{"compound": "In3GeO6", "space_group": "R-3", "method": "DFT (PBEsol)", "resistivity at 300 K of a square wire 8 nm wide [μΩ cm]": 56.3}